Computed values

Formula  Case  Theory  Remark  Result
aqueous-phase scission of the tantalum–oxygen bond in TaO(OH)2-OTaO(OH)2 (a molecular model for Ta2O5) by H3PO4  pathway with the entering group first bound to the metal, at 1 M etchant with 6 more explicit waters  PBE0-D3(BJ)/SMD//B3LYP-D4  this method missed its lab check; the metal has fewer neighbors than in many solids, so may react far more easily than its film; the metal may hold too few waters; ωB97M-V's barriers on metals are below measured ones; forms with a further bridge, which can be much lower, were left out  Gibbs energy barrier at 25 °C (largest rise from the reactants or any minimum reached first) 67.3 kJ/mol; log10 of the Eyring rate per bond in s⁻¹ (25 °C, 1 mol/L of etchant) 1.0
Si–O bond cleavage in Si(OSiH3)2F-OSiH3 (a cluster model of SiO2) by H3PO4 together with H3O⁺ in aqueous solution  extra explicit H2O: 3, etchant: 1 mol/L, preassociated, mechanism: associative  r2SCAN-D4/SMD//B3LYP-D4  this method missed its lab check  Gibbs energy barrier at 25 °C (largest rise from the reactants or any minimum reached first) 70.4 kJ/mol; log10 of the Eyring rate per bond in s⁻¹ (25 °C, 1 mol/L of preassociated etchant) 0.5
Hf-N scission by H3PO4 at an oxidized Hf nitride surface (aqueous, cluster model Hf(OH)3-NHHf(OH)3)  3 additional explicit waters, etchant concentration 1 mol L⁻¹, via initial coordination of the entering ligand to the metal, not the lowest route located  LC-ωPBE-D3(BJ)/SMD//B3LYP-D4  this method missed its lab check; the metal has fewer neighbors than in many solids, so may react far more easily than its film; the metal may hold too few waters; ωB97M-V's barriers on metals are below measured ones; forms with a further bridge, which can be much lower, were left out  Gibbs energy barrier at 25 °C (largest rise from the reactants or any minimum reached first) 82.9 kJ/mol
aqueous-phase peracetic acid oxidation of the Si-Ge bond in a SiH(GeH3)(SiH3)-GeH3 cluster representing SiGe  +3 explicit H₂O, c(etchant) = 1 mol/L, stepwise oxidation, alternative to the most favorable path found  r2SCAN-D4/SMD//B3LYP-D4  this method missed its lab check; rough, as a constrained structure stands in for a saddle; ωB97M-V's barriers for Ge and SiGe are far above those from measured etch rates  Gibbs energy barrier at 25 °C (largest rise from the reactants or any minimum reached first) 80.3 kJ/mol
cleavage by OH⁻ with N(CH3)4⁺ of the Si–O bond of Si(NH2)3–OSiH3, a silicon oxynitride cluster, in aqueous medium  extra explicit H2O: 3, etchant: 1 mol/L, preassociated, mechanism: associative  ωB97M-V/C-PCM//B3LYP-D4  this method missed its lab check  Gibbs energy barrier at 25 °C (largest rise from the reactants or any minimum reached first) 58.0 kJ/mol; log10 of the Eyring rate per bond in s⁻¹ (25 °C, 1 mol/L of preassociated etchant) 2.6
F⁻-induced scission of the Zr–O bond of Zr(OSiH3)2(OH)-OSiH3 (a model cluster for Zr silicate) in water  pathway with the entering group first bound to the metal, at 1 M etchant with 3 more explicit waters  r2SCAN-D4/SMD//B3LYP-D4  this method missed its lab check; the metal has fewer neighbors than in many solids, so may react far more easily than its film; the metal may hold too few waters; ωB97M-V's barriers on metals are below measured ones; forms with a further bridge, which can be much lower, were left out  Gibbs energy barrier at 25 °C (largest rise from the reactants or any minimum reached first) 51.3 kJ/mol; log10 of the Eyring rate per bond in s⁻¹ (25 °C, 1 mol/L of etchant) 3.8
the aqueous cleavage of the In-N bond of In(OH)2(H2O)-NHIn(OH)2(H2O) (a cluster model of InN) by H2O2 (keeping its O-O bond)  3 further explicit waters, etchant at 1 mol/L, a path on which the metal first binds the new group  r2SCAN-D4/SMD//B3LYP-D4  this method missed its lab check; the metal has fewer neighbors than in many solids, so may react far more easily than its film; the metal may hold too few waters; ωB97M-V's barriers on metals are below measured ones; forms with a further bridge, which can be much lower, were left out  Gibbs energy barrier at 25 °C (largest rise from the reactants or any minimum reached first) 55.0 kJ/mol; log10 of the Eyring rate per bond in s⁻¹ (25 °C, 1 mol/L of etchant) 3.2
aqueous-phase Si–O bond cleavage by H2O in a Si(CH3)(OH)2-OSiH3 cluster model of low-k organosilicate glass  microsolvated by 4 additional waters, in pure water, associative channel  PBE0-D3(BJ)/SMD//B3LYP-D4  this method missed its lab check  Gibbs energy barrier at 25 °C (largest rise from the reactants or any minimum reached first) 99.0 kJ/mol; log10 of the Eyring rate per bond in s⁻¹ (25 °C, in pure water) -4.5
the aqueous cleavage of the Si-O bond of SiF-O at a corner of the prism Si6O9, on the edge between its two triangles, whose other corners bear H (a cluster model of SiO2) by HF2⁻  3 further explicit waters, etchant at 1 mol/L, associative path  r2SCAN-D4/SMD//B3LYP-D4  this method missed its lab check  Gibbs energy barrier at 25 °C (largest rise from the reactants or any minimum reached first) 35.7 kJ/mol; log10 of the Eyring rate per bond in s⁻¹ (25 °C, 1 mol/L of etchant) 6.5
Si-O bond rupture in the Si(CH2CH2CF3)(OH)2-OSiH3 model cluster by OH⁻(aq), representing a low-k film or a silane monolayer  3 additional explicit water molecules, 1 M etchant, associative mechanism  PBE0-D3(BJ)/SMD//B3LYP-D4  this method missed its lab check  Gibbs energy barrier at 25 °C (largest rise from the reactants or any minimum reached first) 59.1 kJ/mol; log10 of the Eyring rate per bond in s⁻¹ (25 °C, 1 mol/L of etchant) 2.4
aqueous cleavage of the Zn-O bond of Zn(OH)(H2O)2-OZn(OH)(H2O)2 (a cluster model of an oxide of In, Ga, Zn or Sn, such as IGZO or ITO) by two HF  microsolvated by 3 additional H2O, c(preassociated etchant) = 1 mol/L, entering ligand first adds to the metal center  PBE0-D3(BJ)/SMD//B3LYP-D4  this method missed its lab check; the metal has fewer neighbors than in many solids, so may react far more easily than its film; the metal may hold too few waters; ωB97M-V's barriers on metals are below measured ones; forms with a further bridge, which can be much lower, were left out  Gibbs energy barrier at 25 °C (largest rise from the reactants or any minimum reached first) 43.6 kJ/mol; log10 of the Eyring rate per bond in s⁻¹ (25 °C, 1 mol/L of preassociated etchant) 5.1
the aqueous cleavage of the Ga-O bond of GaCl2(H2O)-OGa(OH)2(H2O) (a cluster model of Ga2O3) by HF2⁻  3 further explicit waters, etchant at 1 mol/L, a path on which the metal first binds the new group  ωB97M-V/SMD//B3LYP-D4  this method missed its lab check; another path, with a much lower barrier, may be taken instead; the metal has fewer neighbors than in many solids, so may react far more easily than its film; the metal may hold too few waters; ωB97M-V's barriers on metals are below measured ones; forms with a further bridge, which can be much lower, were left out  Gibbs energy barrier at 25 °C (largest rise from the reactants or any minimum reached first) 29.5 kJ/mol; log10 of the Eyring rate per bond in s⁻¹ (25 °C, 1 mol/L of etchant) 7.6
aqueous cleavage of the Zn-O bond of Zn(OH)(H2O)2-OZn(OH)(H2O)2 (a cluster model of an oxide of In, Ga, Zn or Sn, such as IGZO or ITO) by acid hydrolysis with H3O⁺  extra explicit H2O: 3, etchant: 1 mol/L, reaction type: hydrolysis  ωB97M-V/SMD//B3LYP-D4  this method missed its lab check; the metal has fewer neighbors than in many solids, so may react far more easily than its film; the metal may hold too few waters; ωB97M-V's barriers on metals are below measured ones; forms with a further bridge, which can be much lower, were left out  Gibbs energy barrier at 25 °C (largest rise from the reactants or any minimum reached first) 35.5 kJ/mol; log10 of the Eyring rate per bond in s⁻¹ (25 °C, 1 mol/L of etchant) 6.6
B–N bond cleavage in B(NH2)2–NHB(NH2)2 (cluster model of BN) by aqueous HF  3 additional explicit water molecules, 1 M etchant, associative mechanism  DLPNO-CCSD(T)/CBS//B3LYP-D4 plus ωB97M-V/SMD solvation  this method missed its lab check; probably overstates the barrier, as another protonated group would leave first  Gibbs energy barrier at 25 °C (largest rise from the reactants or any minimum reached first) 43.9 kJ/mol; log10 of the Eyring rate per bond in s⁻¹ (25 °C, 1 mol/L of etchant) 5.1
the aqueous cleavage of the Si-N bond of SiF3-NHSiH3 (a cluster model of silicon nitride) by H2SO4  3 further explicit waters, etchant at 1 mol/L, its parts already together, associative path  ωB97M-V/SMD//B3LYP-D4  this method missed its lab check; counts from a minimum that may not be reached; rough, as its top isn't a saddle; ωB97M-V's Si-N barriers are far below those from measured etch rates  Gibbs energy barrier at 25 °C (largest rise from the reactants or any minimum reached first, even off the path) 57.4 kJ/mol; log10 of the Eyring rate per bond in s⁻¹ (25 °C, 1 mol/L of preassociated etchant) 2.7
HF2⁻ cleavage of Si-C in SiF3-CF3(aq), a cluster model of a low-κ film as made or after plasma  microsolvated by 3 additional waters, etchant at 1 mol L⁻¹, second alternative to the lowest-energy path found, associative mechanism  ωB97M-V/C-PCM//B3LYP-D4  this method missed its lab check; rough, as a constrained structure stands in for a saddle  Gibbs energy barrier at 25 °C (largest rise from the reactants or any minimum reached first) 107.2 kJ/mol